We ran LDA on a 180°-twisted (antiparallel) PtSe2 bilayer whose stacking slides from AbC AcB to AbC BaC (biaxially strained by -4%, stacking written from the bottom layer up, anion sites capitalized) (remark: not checked against measurements) and found that its cell parameter a (kept at the isolated-layer value, including the applied strain) is 3.531 Å, its electrostatic potential step change (top − bottom, in vacuum) is -203.2 mV, its 2D ferroelectric polarization (half the magnitude of the out-of-plane dipole change per area on switching) is 0.900 pC/m, its barrier to relative in-plane translation of the layers is 28.35 meV per unit cell, its energy barrier per unit area for interlayer sliding is 2.625 meV Å⁻² and its maximum interlayer shear stress is 667 MPa.
When a 5-layer stack of BN in Ab Bc Ab Ba Ab stacking (atomic planes listed from the bottom, A/B/C for anions and a/b/c for cations) is calculated with r2SCAN+rVV10, the lattice constant (fixed at the monolayer value) is 2.498 Å.